Simulation summary

| Formula | Symmetry | Case | Method | Remark | Result | experiment |
|---|---|---|---|---|---|---|
| NaBiTi2O6 | P4mm | neutral Na vacancy, 40-atom cell | r2SCAN+D3(BJ)-ATM | doubtful: the moment doesn't fit the electron count, so bands are partly filled on this k-mesh | calculated max. energy gap near E_F 2.823 eV; calculated E_gap (HOMO-LUMO) 0.000 eV | undoped Na0.5Bi0.5TiO3 (alloy, R3c): optical gap 3.03 eV (ceramic, direct-gap Tauc extrapolation, UV-visible Tauc plot) |
| (100) BaZn₂Si₂ surface | I4/mmm | 6.7 Å thick | LDA | - | electron work function 3.77 eV | - |